At the HSEsol level, Zr3SeS2H3Cl3 in Cm (remark: doubtful: it includes the strain energy of another functional's geometry) shows a mixing energy relative to ZrSHCl and ZrSeHCl in the R3m structure of 0.143 meV atom⁻¹.